{"formula": "gaseous Ga(NH2)(NHtBu)2", "case": "name: amidobis(tert-butylamido)gallium", "xc": "ωB97X-D3(BJ)", "shortest central atom–ligand distance d(Ga–N) [angstrom]": 1.827, "longest Ga–N distance from the central atom to a ligand [angstrom]": 1.834, "smallest nitrogen–gallium–nitrogen angle [degrees]": 114, "largest nitrogen–gallium–nitrogen bond angle [degrees]": 124}